Crystal & Space group & System & Functional & Remark & Result \\
\hline
Ge3 Sn1 Te4 & R$\bar{3}$m & - & HSE & - & calculated E$_{g}$^dir 0.401 eV \\
MgZn3Se4 & C2/m & - & HSE & - & calculated E$_{g}$^dir 1.232 eV \\
Pb4CdS3Se2 & I4/mmm & - & r²SCAN & - & calculated E$_{g}$^dir 0.873 eV \\
Hf4 S10 Zr1 & C2/m & - & HSE06+D3(BJ) & - & calculated E$_{g}$^dir 1.800 eV \\
Nb2 Pb1 S6 & P$\bar{3}$1m & - & HSE & - & calculated E$_{g}$^dir 0.654 eV \\
C1 N1 O1 Rb1 & R3m & - & GW (G₀W₀@r²SCAN) & - & calculated E$_{g}$^dir 7.833 eV \\
Bi2 O6 Te1 & Aea2 & - & mBJ & - & calculated E$_{g}$^dir 2.484 eV \\
Al1 Ga1 K2 S4 & C2 & keeping the Rb$_{2}$AlGaS$_{4}$ lattice & DD-r²SCANH & - & calculated E$_{g}$^dir 5.406 eV \\
Sn1 Te4 Zr1 & Cmc2$_{1}$ & ε_[010] = +0.75%, uniaxial & HSE06+D3 & - & calculated E$_{g}$^dir 0.820 eV \\
C$_{6}$H$_{4}$Br$_{2}$O$_{2}$S & Pc & -2% biaxial strain parallel to (001) & DD-r²SCANH & - & calculated E$_{g}$^dir 5.547 eV \\
I1 La2 O4 Yb1 & P4/mmm & +3% biaxial strain parallel to (001) & HSE & 4f levels left out & calculated E$_{g}$^dir 3.928 eV; elastic strain energy 20.88 meV per atom; average in-plane stress (tensile positive) 5.605 GPa \\
KTaO2 & R3m & - & HSE & - & calculated E$_{g}$^dir 2.487 eV \\
S7 Se3 Sn4 Zr1 & P3m1 & - & r²SCAN0 & - & calculated E$_{g}$^dir 2.830 eV \\
C2 I1 K1 N2 & C2/m & - & r²SCAN & - & calculated E$_{g}$^dir 5.097 eV \\
Ca1 S4 Sr3 & P4/mmm & - & evGW0@r²SCAN & - & calculated E$_{g}$^dir 4.280 eV \\
CH$_{4}$As$_{2}$O & P$\bar{4}$2$_{1}$m & P = 3 GPa & HSE06+D3(BJ) & - & calculated E$_{g}$^dir 1.655 eV; directionally averaged hole effective mass (harmonic mean) 1.167 mₑ \\